Within ωB97M-V//ωB97X-D3(BJ), the dissociation of PI⁺ into P and I⁺ in the gas phase (remark: not checked against measurements) is found to have an energy of dissociation at 0 K of 3.88 eV.
the gas-phase dissociation SiMeI⁻ → SiI + CH3⁻ was studied in ωB97M-V//ωB97X-D3(BJ) (remark: not checked against measurements), where its energy of dissociation at 0 K equals 4.15 eV.